DFT results

| Formula | Symmetry | Method | Remark | Result |
|---|---|---|---|---|
| BaAg2SnSe3S | P1, #1 | r2SCAN+rVV10 and r2SCAN | signs depend on the cell's orientation | piezoelectric constant e21 0.08 C m⁻²; piezoelectric constant e22 0.12 C m⁻²; piezoelectric constant e23 -0.03 C m⁻²; piezoelectric constant e24 0.00 C m⁻²; piezoelectric constant e25 0.02 C m⁻²; piezoelectric constant e26 -0.10 C m⁻² |
| AgGaAl4S8 | P-42m | DFT (r2SCAN) | signs depend on the cell's orientation | piezoelectric constant e14 -0.12 C m⁻²; piezoelectric constant e36 -0.17 C m⁻² |
| Nb2Co2InSb | I-42d | DFT (r2SCAN) | signs depend on the cell's orientation | piezoelectric constant e14 1.53 C m⁻²; piezoelectric constant e36 1.52 C m⁻² |
| Zn5In2S8 | I-4m2, #119 | DFT (r2SCAN) | signs depend on the cell's orientation | piezoelectric constant e15 0.13 C m⁻²; piezoelectric constant e31 0.14 C m⁻² |
| SnB4S7 | Pmn2_1, #31 | DFT (r2SCAN) | signs depend on the cell's orientation | piezoelectric constant e15 0.05 C m⁻²; piezoelectric constant e24 0.26 C m⁻²; piezoelectric constant e31 0.27 C m⁻²; piezoelectric constant e32 0.25 C m⁻²; piezoelectric constant e33 0.48 C m⁻² |
| GaPOSe3 | P1, #1 | DFT (r2SCAN) | signs depend on the cell's orientation | piezoelectric constant e21 -0.02 C m⁻²; piezoelectric constant e22 0.02 C m⁻²; piezoelectric constant e23 0.05 C m⁻²; piezoelectric constant e24 -0.04 C m⁻²; piezoelectric constant e25 -0.01 C m⁻²; piezoelectric constant e26 0.02 C m⁻² |
| Se2S | C2, #5 | r2SCAN+rVV10 and r2SCAN | signs depend on the cell's orientation | piezoelectric constant e34 -0.15 C m⁻²; piezoelectric constant e36 -0.03 C m⁻² |
| CaBi2HfO6 | R3, #146 | DFT (r2SCAN) | signs depend on the cell's orientation | piezoelectric constant e11 -0.71 C m⁻²; piezoelectric constant e14 -1.03 C m⁻²; piezoelectric constant e15 -2.23 C m⁻²; piezoelectric constant e22 -2.28 C m⁻²; piezoelectric constant e31 -3.09 C m⁻²; piezoelectric constant e33 -2.27 C m⁻² |
| MnZrSnO6 | P4_2nm, #102 | r2SCAN+U and HSE06 | signs depend on the cell's orientation | piezoelectric constant e15 -0.04 C m⁻²; piezoelectric constant e31 0.09 C m⁻²; piezoelectric constant e33 -0.10 C m⁻² |
| LN-type zinc metatitanate | - | DFT (r2SCAN) | signs depend on the cell's orientation | piezoelectric constant e15 1.85 C m⁻²; piezoelectric constant e22 1.60 C m⁻²; piezoelectric constant e31 0.78 C m⁻²; piezoelectric constant e33 2.70 C m⁻² |
| LaScGe2O7 | C2, #5 | DFT (r2SCAN) | signs depend on the cell's orientation | piezoelectric constant e14 0.33 C m⁻²; piezoelectric constant e16 0.17 C m⁻²; piezoelectric constant e21 -0.20 C m⁻²; piezoelectric constant e22 -0.50 C m⁻²; piezoelectric constant e23 -0.49 C m⁻²; piezoelectric constant e25 0.13 C m⁻² |
| Ba3Sr3As4P2 | P-62m | r2SCAN+rVV10 and r2SCAN | signs depend on the cell's orientation | piezoelectric constant e11 -0.14 C m⁻² |